DFT results

Compound	Symmetry	Functional	Result
Tl2ZnCl4 (thallium tetrachlorozincate)	P21/m	r2SCAN+rVV10	number of electrons in occupied 6s states per Tl atom 2.0; thallium 6s band centre (filled states only, valence band top at zero) -2.89 eV; number of electrons in occupied 6p states per Tl atom 0.7; number of electrons in occupied 3d states per Zn atom 10; zinc 3d band centre (filled states only, valence band top at zero) -5.36 eV; number of electrons in occupied 3p states per Cl atom 5.5
rock-salt scandium monosulphide	-	r²SCAN	bare intraband plasma frequency ħω_p 6.70 eV; lowest volume plasmon energy Ep 2.85 eV; photon-energy span of the clear window above the plasmon 0.77 eV; LSPR quality factor −ε′/ε″ (λ = 633 nm) 2.7; total solar absorptance of an opaque surface 25 %; visible light transmittance of a 10 nm film 77 %
AlFe2Ge	P4/mmm	r²SCAN	number of electrons in occupied 4p states per Ge atom 3.0; germanium 4p band centre (filled states only, Fermi level at zero) -4.73 eV
FeYGe2O7	C2/m	r2SCAN+U	average volume of yttrium atoms by Bader partitioning 12.9 Å^3; average volume of iron atoms by Bader partitioning 8.0 Å^3; average volume of germanium atoms by Bader partitioning 7.5 Å^3; average volume of oxygen atoms by Bader partitioning 14.3 Å^3
Na2TlCeSe4	P2/m	r2SCAN+rVV10	number of electrons in occupied 4p states per Se atom 4.7; selenium 4p band centre (filled states only, Fermi level at zero) -2.25 eV
CrMnPt6	P-6m2	r²SCAN	unsigned quadrupole coupling constant (QCC) of Mn 5.36 MHz; highest nuclear quadrupole resonance frequency of manganese 1.46 MHz
PaIBr	C2/m	r2SCAN+rVV10	c-axis hole effective mass 1.9 mₑ; hole effective mass along the b axis 2.3 mₑ; mh* normal to the bc plane 4.2 mₑ
MnAs4S7	C2/m	r2SCAN+rVV10	electron m* (∥ b) 0.13 mₑ; me*[100] 0.31 mₑ; electron effective mass perpendicular to the ab plane 11 mₑ
C11H15ClN4O	P-1	r2SCAN+rVV10 shifted to the HSE06 gap	index of refraction at 589 nm along a principal axis tilted 41° from b 1.54; refractive index (589 nm, 46° from c) 1.81; 589 nm refractive index along an indicatrix axis inclined at 34° to a 2.02
Al8Mg3Sr	P3m1	r²SCAN	number of electrons in occupied 3p states per Al atom 2.5; aluminum 3p band centre (filled states only, Fermi level at zero) -3.46 eV
LiCd3PS6	Cc	r²SCAN	ΔEf -0.8 eV per atom
V3OF11	Pc	r2SCAN+U+rVV10	modulus of elasticity in shear 21.5 GPa; E-modulus 51.0 GPa; Poisson's ratio 0.19; D_calc 3.46 g/cm³; bulk modulus under hydrostatic loading 24.9 GPa; universal anisotropy index A^U 2.6
low-temperature 2H-barium manganese trioxide	-	r2SCAN+SOC	magnetic anisotropy energy density -0.33 MJ/m³; magneto-crystalline anisotropy energy E_MCA -0.14 meV per magnetic atom
Cs2ZnTe2	Ibam	r2SCAN+rVV10 shifted to the HSE06 gap	refractive index at 589 nm for light polarized along a 2.28; refractive index along the b axis at 589 nm 2.30; refractive index nc at 589 nm 2.42
InPd3Ba2Sb4	P-4m2	r2SCAN+rVV10	ħω_p 3.04 eV; rms Fermi velocity ⟨v_F²⟩^(1/2) 4.87 ×10⁵ m/s; ρ0λ product 28.3 ×10⁻¹⁶ Ω m²; plasma frequency along the direction where it is lowest 1.73 eV; highest plasma frequency ωp in any direction 3.52 eV; product of resistivity and electron mean free path along the most favourable axis 21.8 ×10⁻¹⁶ Ω m²
RhCs3H6	Fm-3m	r2SCAN shifted to the HSE06 gap	long-wavelength refractive index 1.87; clamped-ion dielectric permittivity ε(∞) 3.51; n(589 nm) 1.92; Abbe value 24; optical absorption edge at 1 μm⁻¹ (direct transitions only) 4.87 eV; calculated absorption edge offset above Eg 0.58 eV